We ran RPBE on the (100) facet of cubic Al6 Cd4 O12 Te1 (space group I-43m) and found that its ΔE_H (RPBE) is -1.36 eV. When the (010) surface of Hf5Ge2Si2 (space group Pnma) is calculated with RPBE, the ΔE_H (RPBE) is -0.84 eV, the OH adsorption energy using the revised PBE functional of Hammer, Hansen and Nørskov is -1.71 eV and the RPBE adsorption energy of H relative to that of OH is 0.87 eV. We ran RPBE on the (001) facet of tetragonal Ge1 V1 Zr1 (space group I4/mmm) and found that its ΔE_H (RPBE) is -0.35 eV. We ran RPBE on the (001) surface of Ta5W3 (space group P4/mmm) (slab: large) and found that its ΔE_H (RPBE) is -0.74 eV, its ΔE_N (RPBE) is -2.58 eV and its difference in energy of adsorption (H minus N) at the GGA-RPBE level is 1.847 eV. When the (001) surface of HfTaB2 (space group Amm2) is calculated with RPBE, the ΔE_H (RPBE) is -0.98 eV, the OH adsorption energy using the revised PBE functional of Hammer, Hansen and Nørskov is -1.949 eV and the RPBE adsorption energy of H relative to that of OH is 0.97 eV. We ran RPBE on the (102) facet of chalcopyrite ZnSiAs2 (slab: large) and found that its ΔE_H (RPBE) is -0.33 eV, its CH3 adsorption energy using the revised PBE functional of Hammer, Hansen and Nørskov is 0.06 eV and its RPBE adsorption energy of H relative to that of CH3 is -0.39 eV. We ran RPBE on the (001) facet of orthorhombic Cd1 Cu2 S2 Sn1 Te2 (space group Fmm2) (remark: relaxed again to a volume 9% larger than its try's) and found that its ΔE_H (RPBE) is 0.46 eV. We ran RPBE on the (0001) facet of hexagonal Hf2 Se1 (space group P6_3/mmc) and found that its ΔE_H (RPBE) is -1.00 eV. We ran RPBE on the (01-12) facet of rhombohedral F6 Ir1 Ni1 (space group R-3) (remark: relaxed again to an a axis 6% longer than its try's) and found that its ΔE_H (RPBE) is 0.05 eV, its ΔE_S (RPBE) is 0.099 eV and its difference in energy of adsorption (H minus S) at the GGA-RPBE level is -0.04 eV. We ran RPBE on the (0001) facet of alpha-Sc and found that its ΔE_H (RPBE) is -0.98 eV, its OH adsorption energy using the revised PBE functional of Hammer, Hansen and Nørskov is -2.43 eV and its RPBE adsorption energy of H relative to that of OH is 1.45 eV. We ran RPBE on the (110) facet of tetragonal Nb5 Se4 (space group I4/m) and found that its ΔE_H (RPBE) is 0.26 eV, its ΔE_S (RPBE) is -0.73 eV and its difference in energy of adsorption (H minus S) at the GGA-RPBE level is 0.99 eV. We ran RPBE on the (110) facet of inverse Heusler Fe2CoSi (space group F-43m) and found that its ΔE_H (RPBE) is -0.67 eV, its CH3 adsorption energy using the revised PBE functional of Hammer, Hansen and Nørskov is 0.50 eV and its RPBE adsorption energy of H relative to that of CH3 is -1.18 eV. We ran RPBE on the (110) surface of ZnSnSb2 (space group I-42d) and found that its ΔE_H (RPBE) is 0.15 eV, its CH3 adsorption energy using the revised PBE functional of Hammer, Hansen and Nørskov is 0.71 eV and its RPBE adsorption energy of H relative to that of CH3 is -0.56 eV. We ran RPBE on the (001) facet of tetragonal Ag2 Hg1 Se4 Sn1 (space group I-42m) (remark: relaxed again to a volume 10% larger than its try's) and found that its ΔE_H (RPBE) is 0.66 eV. When the (210) facet of tetragonal Ca1 Cu9 Si2 (space group I4_1/amd) is calculated with RPBE, the ΔE_H (RPBE) is -0.44 eV. We ran RPBE on the (001) facet of tetragonal Mg4 O5 V1 (space group I4/m) and found that its ΔE_H (RPBE) is -0.29 eV. When rhombohedral Cu6 Rh1 (space group R-3m) is calculated with RPBE (remark: −0.33 eV and −0.38 eV on other faces), the ΔE_H (RPBE) is 0.20 eV. We ran RPBE on the (01-18) surface of MnNi4Al3 (space group R-3m) and found that its ΔE_H (RPBE) is -0.51 eV, its ΔE_S (RPBE) is -1.99 eV and its difference in energy of adsorption (H minus S) at the GGA-RPBE level is 1.48 eV. We ran RPBE on the (001) facet of monoclinic Pd1 Te5 (space group P2/m) and found that its ΔE_H (RPBE) is 0.63 eV, its OOH adsorption energy using the revised PBE functional of Hammer, Hansen and Nørskov is 4.333 eV and its RPBE adsorption energy of H relative to that of OOH is -3.70 eV. When the (100) facet of tetragonal Ge3 Pt1 Sr1 (space group I4mm) is calculated with RPBE, the ΔE_H (RPBE) is 0.005 eV, the CO adsorption energy using the revised PBE functional of Hammer, Hansen and Nørskov is -0.63 eV and the RPBE adsorption energy of H relative to that of CO is 0.64 eV. When the (0001) facet of hexagonal Fe1 Ge1 Sc1 (space group P-62m) (slab: large) is calculated with RPBE, the ΔE_H (RPBE) is -1.124 eV. We ran RPBE on the (001) facet of tetragonal Hf1 Pb1 Pt6 (space group P4/mmm) and found that its ΔE_H (RPBE) is -0.41 eV, its ΔE_S (RPBE) is -1.88 eV and its difference in energy of adsorption (H minus S) at the GGA-RPBE level is 1.47 eV. When tetragonal Ni2 Th1 Zn9 (space group I4_1/amd) is calculated with RPBE (remark: −0.60 eV on another face), the ΔE_H (RPBE) is -0.214 eV. When the (10-1) surface of Ta2NbC2 (space group C2/c) is calculated with RPBE, the ΔE_H (RPBE) is -0.93 eV. We ran RPBE on Pt5Se8 (space group F-43m) and found that its ΔE_H (RPBE) is -0.226 eV. We ran RPBE on the (0001) facet of rhombohedral Ca2 Mg2 Zn15 (space group R-3m) (remark: relaxed again to a volume 9% larger than its try's) and found that its ΔE_H (RPBE) is -0.04 eV. We ran RPBE on ZrTiW4 (space group F-43m) and found that its ΔE_H (RPBE) is -0.74 eV, its OH adsorption energy using the revised PBE functional of Hammer, Hansen and Nørskov is -1.895 eV and its RPBE adsorption energy of H relative to that of OH is 1.16 eV. We ran RPBE on the (10-12) surface of LaPdAs (space group P63/mmc) and found that its ΔE_H (RPBE) is -0.54 eV, its ΔE_O (RPBE) is -1.44 eV and its difference in energy of adsorption (H minus O) at the GGA-RPBE level is 0.89 eV. When the (112) facet of tetragonal Hf1 Pt6 Sn1 (space group P4/mmm) is calculated with RPBE, the ΔE_H (RPBE) is -0.52 eV, the ΔE_S (RPBE) is -1.63 eV and the difference in energy of adsorption (H minus S) at the GGA-RPBE level is 1.11 eV. When the (001) facet of stannite Cu2HgSnSe4 is calculated with RPBE (remark: relaxed again to a volume 10% larger than its try's), the ΔE_H (RPBE) is 0.77 eV. When the (101) facet of orthorhombic Au3 Ca2 Ga5 (space group Ibam) is calculated with RPBE, the ΔE_H (RPBE) is 0.21 eV, the OH adsorption energy using the revised PBE functional of Hammer, Hansen and Nørskov is -0.52 eV and the RPBE adsorption energy of H relative to that of OH is 0.73 eV. We ran RPBE on the (110) facet of tetragonal Hf5 Zn3 (space group P4/mmm) (slab: large) and found that its ΔE_H (RPBE) is -0.92 eV.